Computed values

[HSE06] aluminium nitride, B(Al)–v(Al) complex, charge -1, spin 1, about C1 symmetry, nucleus: Al with 4 N at 1.87 to 1.93 Å, 4.72 Å from the atom with the most spin (remark: the isotropic part lacks core polarization): ²⁷Al isotropic hyperfine coupling constant = -13.6 MHz, axial part b of the aluminum-27 hyperfine interaction (A∥ = A_iso + 2b) = 0.49 MHz
[r²SCAN on HSE06 geometries] alpha-Al2O3 [R-3c], Ge on Al's site next to N on O's site, charge +1, spin 1/2, about C1 symmetry, nucleus: Al with 5 O at 1.82 to 1.98 Å and 1 N at 2.05 Å, 2.05 Å from the atom with the most spin (remark: the isotropic part lacks core polarization): ²⁷Al isotropic hyperfine coupling constant = -5.38 MHz, axial part b of the aluminum-27 hyperfine interaction (A∥ = A_iso + 2b) = 2.39 MHz